{"compound": "methylated a-SiO₂ representing SiOCH, with surface densities of 2.8 nm⁻² for Si-CH₃ and 1.4 nm⁻² for OH", "system": "reaction O-H* + Mo(C6H6)2 → O-Mo(C6H6)(C6H6·H)*, 1.45 nm² cell", "method": "HSE06-D3(BJ)//r2SCAN+rVV10", "remark": "r2SCAN+rVV10 missed its lab check on barriers; a lower path may exist; a structure isn't fully relaxed; one patch of a glass that a learned potential made; the slab may have a lower form", "apparent activation energy relative to the separated reactants [eV]": 0.79}
{"compound": "IrCl₂ + SiH₃Cl abstraction channel of the gas-phase IrCl₃ + SiH₃ reaction", "method": "transition-state theory with Eckart tunneling on ωB97M-V//ωB97X-D3(BJ)", "remark": "not checked against measurements; in ωB97M-V at 300 °C it's limited by collisions, so only an upper bound; overstated, as the saddle lies below the reactants; strong spin-orbit coupling is left out", "log10 of the per-collision reaction probability at 100 °C in the high-pressure limit": 0.0, "log10 of the per-collision reaction probability at 200 °C in the high-pressure limit": 0.0, "log10 of the per-collision reaction probability at 300 °C in the high-pressure limit": 0.0, "log10 of the per-collision reaction probability at 400 °C in the high-pressure limit": 0.0}
{"compound": "hydroxylated β-Ga2O3(010), with 5.8 terminal OH and 5.8 bridging OH per nm², after adsorbing 2.9 HCl per nm²", "system": "removal of one surface atom as H2O(g), 1.37 nm² cell", "method": "HSE06//r2SCAN+rVV10", "remark": "not checked against measurements; an upper bound", "ΔE_removal at the most favorable site found, with any ligands drawn from the surface [eV]": 0.34}
{"compound": "bare rutile GeO2(110)", "system": "recoil ejection of O from the surface, kick along the outward normal to the O atom, which has 2 O-Ge bonds to the surface and is outermost, 1.07 nm² cell at 0 K", "method": "r2SCAN+rVV10 on r2SCAN geometries", "remark": "not checked against measurements", "energy to remove a neutral O atom to infinity without relaxation [eV]": 6.58}
{"compound": "zinc-blende GaAs", "space_group": "F-43m", "system": "interstitial Cu, in its lowest form at each charge", "method": "DD-r2SCAN", "diagonal component of the isotropic elastic dipole tensor, P11 = P22 = P33 (charge state +1, EF at VBM, positive for lattice expansion) [eV]": 4.5}
{"compound": "CH₂NH₂* dissociation to CH₂NH* + H* at the (110) surface of molybdenum", "method": "optB88-vdW//rev-vdW-DF2", "remark": "not checked against measurements", "ΔEr (each adsorbed species calculated separately) [eV]": -0.83}
{"compound": "M-phase (P21/c) ZrO₂ (-101) film with 8 layers of metal ions and vacuum on both sides", "system": "with 1 NH3 taken up on each face per 35 Å² cell", "method": "LDA on r2SCAN+rVV10 geometries", "remark": "not checked against measurements", "surface formation energy (mean of both faces, relative to the crystal and free NH3 at 0 K) [J m-2]": 0.87, "energy above the monoclinic bulk (space group P21/c), with NH₃ referenced to the free molecule at 0 K [meV per cation]": 239.9, "binding energy per adsorbed NH₃ relative to the pristine film (negative for favorable binding) [eV]": -1.431}
{"compound": "gas-phase oxidative addition of SiH₂Cl₂ to RhCl(CO)₂ to form Rh(SiH₂Cl)Cl₂(CO)₂", "method": "PW6B95-D3(BJ)//ωB97X-D3(BJ)", "remark": "the same calculation in ωB97M-V missed its lab check on activation energies", "enthalpy of activation at 298 K (singlet pathway, from separated reactants) [kJ mol⁻¹]": -35.4}
{"compound": "ruthenium aluminide", "space_group": "Pm-3m", "system": "chlorine trapped by the aluminum vacancy, Cl next to 8 Ru and 6 Al, including the vacancy's formation, Cl taken from HCl with release of H2, removed Al referred to the pure element", "method": "RPBE on rescaled r2SCAN geometries", "remark": "not checked against measurements", "dissolution energy neglecting zero-point vibrations [eV]": 5.47, "heat of solution with the ZPE correction calculated in r2SCAN [eV]": 5.45}
{"compound": "tetragonal STO", "system": "La_Sr, charge +1", "method": "DFT-r2SCAN", "Bader charge of one O atom 4.8 Å from the defect center [e]": -1.30}
{"compound": "AlN(10-10) surface passivated with one fluorine atom on every top-layer aluminum and one hydrogen atom on every top-layer nitrogen", "system": "etch step *AlF + *NH + HF(g) + HF(g) → *AlF-F + *NH-H + HF(g) (HF splitting its H-F bond over AlF and NH, with a second HF as the proton's relay), 0.93 nm² cell", "method": "r2SCAN+rVV10", "remark": "charges from the smooth valence density", "partial charge (Bader) on the reacting aluminum at the transition state [e]": 2.47, "partial charge (Bader) on the reacting nitrogen at the transition state [e]": -1.97}
{"compound": "H segregated at the fcc Ir Σ5 (210)[001] symmetric tilt GB", "system": "1.21 solute atoms per nm²", "method": "DFT-r2SCAN", "remark": "this method missed its lab check", "segregation energy at the most favorable segregation site, referenced to the lowest-energy bulk Ir site (negative means segregation is favorable) [eV]": -0.90}
{"compound": "the gas-phase reaction SeHI → Se + HI", "method": "r2SCAN-D4//PBE0-D3(BJ)", "remark": "not checked against measurements; the program warned about an electronic state; the products need a change of spin", "enthalpy of activation at 298 K (one step) [kJ mol⁻¹]": 218.9}
{"compound": "niobium", "space_group": "Im-3m", "system": "suspended (100)-oriented film, 1.83 nm in thickness,, 11 atomic layers", "method": "PBEsol on rescaled r2SCAN geometries", "remark": "not checked against measurements", "energy per atom relative to the bulk crystal at 0 K [eV per atom]": 0.314, "energy relative to bulk, normalised to the nominal surface area (T = 0 K) [J m-2]": 2.57}
{"compound": "NH3 adsorbed on Si-terminated ZrSi2(021) (axes c < a < b)", "method": "RPBE//rev-vdW-DF2", "remark": "the same calculation in rev-vdW-DF2 missed its lab check on binding energies", "Gibbs adsorption energy within the harmonic approximation at 200 °C and 10 Pa [eV]": 0.67, "Gibbs adsorption energy within the harmonic approximation at 300 °C and 10 Pa [eV]": 0.90, "Gibbs adsorption energy within the harmonic approximation at 400 °C and 10 Pa [eV]": 1.13}
{"compound": "amorphous In-Ga-Zn-O (In:Ga:Zn = 3:2:1)", "system": "O atom (bonded to 1 In, 1 Ga and 1 Zn; to 2 In, 1 Ga and 1 Zn without the defect; 2.34 Å from the defect) at an O vacancy holding one H (charge +1; as H on metal; the missing O was bonded to 3 In and 1 Ga; nearest metals Ga at 2.1 Å, In at 2.2 Å, In at 2.3 Å, In at 2.6 Å and Zn at 3.6 Å)", "method": "DFT-r2SCAN", "remark": "not checked against measurements; a learned potential made the glass; without the cell's charged background, about 0.2 eV higher per unit of positive charge; with the core hole its sign may differ", "initial-state chemical shift of the O 1s binding energy from its mean in the defect-free film [eV]": -0.21, "change in the atom's initial-state O 1s binding energy on introducing the defect [eV]": 0.17}
{"compound": "gas-phase reaction Cu(thd)2 → Cu(thd) + thd", "system": "thd: 2,2,6,6-tetramethyl-3,5-heptanedionato", "method": "r2SCAN-D4//PBE0-D3(BJ)", "remark": "not checked against measurements", "BDE_298 [kJ mol⁻¹]": 349.1}
{"compound": "gaseous TiCl(OH)2⁻", "system": "triplet, anion of: chlorodihydroxotitanium", "method": "B2GP-PLYP-D3(BJ)//ωB97X-D3(BJ)", "remark": "the singlet is spin-contaminated, so the true gap may differ much; a ground state's spin is unsure", "E(singlet) − E(triplet) [eV]": 0.17}
{"compound": "otherwise H-terminated Si(110)", "system": "band of the bend of SiH bonded to three Si (6 modes per cell) at the reacting site before the step Cl* + H* → HCl(g) (at two bonded surface atoms (Si-Cl and Si-H)), 1.3 nm² cell", "method": "rev-vdW-DF2", "remark": "not checked against measurements", "integrated IR absorption intensity per cell, polarised along the surface normal [km/mol]": 3.7}
{"compound": "amorphous InGaZnO4", "system": "Ga atom (bonded to 5 O at 1.88 to 1.99 Å), defect-free, quenched sample 2", "method": "r2SCAN with semicore states", "remark": "such values missed their lab check; a learned potential made the glass", "⁷¹Ga quadrupole coupling constant (C_Q) [MHz]": 30.6}
{"compound": "second transition state in the aqueous cleavage of the Si-Si bond of Si(SiH3)(OH)2-SiH3 (a cluster model of silicon) by HF with HCl", "system": "3 further explicit waters, etchant at 1 mol/L, its parts already together, associative path; at this point: Si-Si breaks and 2 H transfers", "method": "ωB97M-V/SMD//B3LYP-D4", "Si(central)–Si(leaving) Wiberg index": 0.07, "IAO-derived charge of the silicon center [e]": 1.55, "leaving Si atom charge (IAO) [e]": -0.28}
{"compound": "rock-salt ZrN", "space_group": "Fm-3m", "system": "Al on Zr's site", "method": "DFT-PBEsol", "remark": "not checked against measurements", "Ω_rel [Å³]": -5.3, "biaxial strain coefficient of the formation energy, (001) plane, tensile strain positive [meV/%]": 144, "strain coefficient of the formation energy for uniaxial stress along [100], tension positive [meV/%]": 60}
{"compound": "third intermediate in the aqueous cleavage of the Si-N bond of Si(NH2)2(OH)-NHSiH3 (a cluster model of silicon nitride) by F⁻ with NH4⁺", "system": "3 further explicit waters, etchant at 1 mol/L, its parts already together, associative path; at this point: adduct", "method": "B3LYP-D4/C-PCM", "d(Si–N) for the bond to the leaving group [angstrom]": 1.745, "new-bond length d(Si–F) [angstrom]": 1.743, "bond angle between the newly attached and departing groups [deg]": 90}
{"compound": "the gas-phase dissociative ionization e⁻ + Fe(CO)3(OH2) → Fe(CO)3 + H2O⁺ + 2 e⁻", "method": "PBE0-D3(BJ)//ωB97X-D3(BJ)", "remark": "not checked against measurements", "0 K thermochemical threshold energy [eV]": 13.16}
{"compound": "interstitial H at the coincidence interface of tetragonal MoSi2(110) with Ru(0001)", "system": "most stable site, one solute atom per 1.24 nm², matched at 7:19 surface cells, rotated by 4.2°, Ru strained by 1.6% and 1.3%", "method": "DFT-r2SCAN", "remark": "an idealized interface, with no sites tried inside the Ru", "nearest Ru neighbor distance of the H solute [angstrom]": 1.78, "nearest Mo neighbor distance of the H solute [angstrom]": 2.01, "nearest Si neighbor distance of the H solute [angstrom]": 2.36, "Bader charge of the hydrogen solute [e]": -0.28, "Voronoi volume VV of solute H [Å³]": 8.6}
{"compound": "cyclo[C(CH)CH(O)CHCCCH]* → CHCCHCCCHCHO* on Ru(10-11)", "method": "rev-vdW-DF2", "remark": "not checked against measurements", "ΔEr (each adsorbed species calculated separately) [eV]": -0.56}
{"compound": "La,Ge-codoped polar orthorhombic (Pca2_1) ZrO₂ with La on 6.25% and Ge on 3.12% of the cation sites and compensating vacancies on 1.56% of the O sites", "system": "stress-free, one quasi-random Zr29La2GeO63 cell, uniform polarization reversal with the polar and spacer layers swapping roles", "method": "DFT-PBEsol", "remark": "not checked against measurements; includes an atom's hop to another site", "polarization switching barrier [meV per formula unit]": 24.2, "E_reversed − E_initial (dopants fixed in place) [meV per formula unit]": 18.4, "spontaneous polarization Ps (half the switched charge along c) [μC/cm2]": 42.0}
{"compound": "L12 TiRh₃", "method": "r2SCAN + spin-orbit coupling + Boltzmann transport", "remark": "the same calculation in r2SCAN missed its lab check", "phonon-limited electrical resistivity at 295 K [μΩ-cm]": 12.3, "phonon-limited electrical resistivity at 373 K [μΩ-cm]": 15.9, "phonon-limited electrical resistivity at 673 K [μΩ-cm]": 29.2}
{"compound": "gaseous Cu(hfac)2(NHMe2)", "system": "hfac: hexafluoroacetylacetonato", "method": "PBE0-D3(BJ)", "smallest Cu-O interatomic distance, central atom to ligand [angstrom]": 1.940, "upper end of the range of central Cu to ligand O distances [angstrom]": 2.187, "Cu-N internuclear separation (center-ligand) [angstrom]": 2.018, "q(Cu) of the central atom, IAO [e]": 1.29, "central-atom Cu charge from Bader charge analysis [e]": 1.26}
{"compound": "Sr₂Cu₆P₅", "space_group": "I4/mmm", "system": "r2SCAN structure", "method": "DFT-r2SCAN", "ballistic conductance per unit area across the (001) plane [×10¹⁵ S/m²]": 0.196, "ballistic conductance per unit area across the (100) plane [×10¹⁵ S/m²]": 0.263, "ballistic conductance per unit area across the (110) plane [×10¹⁵ S/m²]": 0.256, "ballistic conductance per unit area across the (101) plane [×10¹⁵ S/m²]": 0.264, "ballistic conductance per unit area across the (111) plane [×10¹⁵ S/m²]": 0.256}
{"compound": "hydrogenated amorphous SiC with 42 atomic percent hydrogen (simulated as Si₄₀C₄₄H₆₀)", "system": "reaction Si-Si + NH3 → Si-NH2 + H-Si of one molecule with one Si-Si bond, at one 2.39 Å bond picked for a low transition state, with the attacked Si bonded to 2 C and 2 Si, and the leaving Si to 1 H, 2 C and 1 Si at angles of 98°, 116° and 116° to the bond", "method": "r2SCAN on r2SCAN+rVV10 geometries", "remark": "the same calculation in r2SCAN+rVV10 missed its lab check on reaction energies; the glass is a bond-switching model", "net reaction energy E_rxn (reference: molecule in vacuum and empty glass matrix, negative values favorable) [eV]": 0.15}
{"compound": "amorphous Al₂O₃ with 7.2 OH/nm²", "system": "benzoic acid adsorbed, 1.11 nm² cell", "method": "r2SCAN+rVV10", "remark": "not checked against measurements; includes a surface proton's move; one patch of a glass that a learned potential made; the slab has a lower form", "energy of molecular adsorption, with negative values meaning bound [eV]": -1.67}